We ran r2SCAN meta-GGA on W$_2$MoO$_9$ (tungsten molybdenum oxide) in P$\bar{3}$m1, no. 164 (-1.5% uniaxial strain along [0001]) and found that its computed band gap E$_g$ is 0.62 eV.
As measured, HfS3 (P21/m) has an optical gap of 1.95 eV (ZrSe3 type, diffuse reflectance spectroscopy). When HfS$_3$ (hafnium sulfide) in P2$_1$/m, no. 11 is calculated with r2SCAN+rVV10, the computed band gap E$_g$ is 1.42 eV.
We ran r2SCAN meta-GGA on CaCuNiP$_2$ (calcium copper nickel phosphide) in I$\bar{4}$m2, no. 119 and found that its computed band gap E$_g$ is 0.00 eV.
We ran PW91 on Ca2RuNbO6 in P4/mmm and found that its computed band gap E$_g$ is 0.00 eV.
We ran HSE06 hybrid DFT on a freestanding sheet of SnSb$_2$Te$_4$ (remark: doubtful: the step to a band edge, which was taken from another method's bands, may not hold here) and found that its computed band gap E$_g$ is 0.77 eV.
We ran HSE06 hybrid DFT on Ti$_2$AlN$_3$ (titanium aluminum nitride) in P6$_3$mc, no. 186 and found that its computed band gap E$_g$ is 0.00 eV.
When Sr$_2$BiTaO$_6$ (strontium bismuth tantalum oxide) in Pmm2, no. 25 (at 6 GPa) is calculated with HSE06 hybrid DFT, the computed band gap E$_g$ is 2.58 eV.
We ran AM05 on YSc$_4$AlN$_6$ (yttrium scandium aluminum nitride) in Cm, no. 8 and found that its computed band gap E$_g$ is 0.17 eV.
We ran WC on Hg2SeTe in R3m and found that its computed band gap E$_g$ is 0.00 eV.
We ran rev-vdW-DF2 on GeC in P6$_3$/mmc, no. 194 (at 1.5 GPa) (remark: doubtful: the gap is so narrow that the bands may be crossed or inverted) and found that its computed band gap E$_g$ is 0.03 eV.
We ran RPBE on Nb$_5$VN$_3$ (niobium vanadium nitride) in Cm, no. 8 (-1.5% biaxial strain in the (001) plane) and found that its computed band gap E$_g$ is 0.00 eV.
We ran HSE06@PBE on InGaS$_2$ (indium gallium sulfide) in R3m, no. 160 and found that its computed band gap E$_g$ is 1.72 eV.
We ran DFT (PBE) on NaLiTaNbO6 in R3 and found that its computed band gap E$_g$ is 3.21 eV.
When V$_6$BC$_3$ in Amm2, no. 38 is calculated with r2SCAN meta-GGA, the computed band gap E$_g$ is 0.00 eV.
We ran PBEsol+D3(BJ) on Mg$_2$SnGeO$_6$ in R3, no. 146 (+4.5% shear strain between [1-100] and [0001]) and found that its computed band gap E$_g$ is 3.28 eV.
When KF (Fm-3m) is measured, the band gap is 11.0 eV (rock-salt, approximate). When KF in Fm-3m is calculated with GW (G0W0@PBE), the computed band gap E$_g$ is 9.79 eV.